First-principles data

## single-silanol α-cristobalite SiO2(101) (4.9 nm⁻²) dosed with 4.9 nm⁻² HCl, one impact of a neutral 25 eV Ar atom, incident along the normal, aimed at a point 0.1 Å from the highest Si atom, on a line that passes 1.42 Å from Cl 2.3 Å above the top and 0.07 Å from H 0.8 Å above the top, slab at 0 K, at the moment of the greatest force on the projectile
r²SCAN molecular dynamics results
remark: one trajectory, not a mean
force acting on the projectile: 17.1 eV/Å
distance between the projectile and the nearest Cl atom: 1.96 angstrom
projectile depth d below the host's uppermost atom (d < 0 above it): -3.28 angstrom

## bare m-HfO2(001) surface, Cl atom (in Cl4Ta; bonded to Ta, and to Hf of the surface; one of 2 alike) of reacted TaCl5 (split into Cl4Ta (on Hf and O) and Cl (on Hf)), coverage 0.95 per nm²
r²SCAN on r²SCAN+rVV10 geometries results
remark: the surface is metastable, as it has a lower form; other products may be lower
Q_Bader of Cl (ground state): -0.59 e
q_Bader(Cl) with the core hole (hole charge included): 0.06 e
screening electrons gained by the adsorbate with the core hole (Bader count, which overstates charge transfer): 0.21
difference between the highest and lowest initial-state Cl 2p3/2 shifts of like atoms: 0.17 eV